We ran r²SCAN on Cu substituting for Au (11-fold site) in Co-Au-In compound CoAu₂In₂ (P3m1, #156) (substituted fraction x = 1/12) and found that its lattice constant a is 4.440 angstrom, its c-axis lattice parameter is 5.578 angstrom, its average distance from the dopant site to its 11 nearest neighbors is 2.813 angstrom and its volumetric strain based on volume per atom is -1.088 %.
We ran r²SCAN on Sn2Ge2Si3C (Pm) and found that its mean bond length at the Ge site for 4-fold coordination is 2.395 angstrom and its mean bond length at the Sn site for 4-fold coordination is 2.537 angstrom.
When the (101) face of Zr-Al-Pb compound Zr₅AlPb₂ (I4/mcm, #140) (7.4 Å thick) is calculated with MACE-MPA-0 (machine-learned potential), the surface energy γ is 1.37 J m⁻².
When the (110) face of Mo-Ni-Zn compound MoNi₂Zn (P4/mmm, #123) (7.4 Å thick) is calculated with HSE, the density of states N(E) averaged over approximately EF ± 0.2 eV is 0.419 states/eV per atom.
When InAl₂P₂As (I-4m2, #119) is calculated with SevenNet-l3i5 (machine-learned potential) (remark: without LO-TO splitting), the highest phonon wavenumber at q = 0 (without LO–TO splitting) is 390 1/cm.
We ran GGA-PBEsol on Zr4CuNi (I422) and found that its density of states N(E) averaged over approximately EF ± 0.4 eV is 1.144 states/eV per atom.
We ran LDA on a neutral H interstitial in Zr5Ge3 (Fmmm) (32-atom cell, Ge-rich) (remark: doubtful: it includes the strain energy of another functional's geometry) and found that its energy of formation is -1.54 eV.
We ran PBEsol+DMFT on BaCaRuAlO₆ (F-43m, #216) (remark: not the ground state) and found that its calculated energy gap is 0.85 eV.
When the Zr-Pt-Zn-Ga compound Zr₃Pt₃Zn₂Ga (Amm2, #38) is calculated with GGA-PBEsol (remark: doubtful: the cell and its end members may not have kept one structure), the energy of mixing ΔE_mix (reference states: ZrPtGa and ZrPtZn, both in space group P-62m) is -1.124 meV per atom.
When Cl substituting for N in rock salt gallium nitride (Fm-3m, #225) (substituted fraction x = 1/27) is calculated with r²SCAN, the substitution energy is 3.34 eV.
We ran GGA-PBEsol on neutral antisite Zn on the Cd sublattice (site 3 of 5) in Cd₅Zn₂S₆Se (R3m, #160) (vs. pure elements, 42 atoms/cell) and found that its energy of formation is -0.33 eV.
We ran SevenNet-l3i5 (machine-learned potential) on neutral antisite Ga on the Mg sublattice in Mg-Ag-Ga compound Mg₂AgGa₈ (P4/mmm, #123) (vs. pure elements, 33 atoms/cell) and found that its energy of formation is 0.42 eV.
When neutral antisite Y on the vanadium sublattice in scheelite-type yttrium orthovanadate (simulation box of 24 atoms) is calculated with r²SCAN, the average nearest-neighbor outward relaxation at the defect site is 0.397 angstrom and the displacement d_max of the most displaced host atom is 0.475 angstrom.
We ran GGA-PBEsol on the Fe-Co compound Fe₇Co (P-6m2, #187) (remark: without LO-TO splitting) and found that its highest phonon wavenumber at q = 0 (without LO–TO splitting) is 343 1/cm.
We ran r²SCAN on the (101) face of Zr-Mo compound Zr₅Mo (P4/mmm, #123) (9.5 Å thick) and found that its average nearest-neighbor distance ⟨dNN⟩ is 2.894 angstrom, its film thickness t from the outermost nuclear positions is 8.338 angstrom and its minimum atomic pair distance r_min is 2.639 angstrom.
When a slab cut parallel to the (100) plane of indium selenide (In₈Se) (around 11 angstroms thick, outermost indium swapped out for iron) is calculated with GGA-PBEsol, the workfunction is 4.36 eV.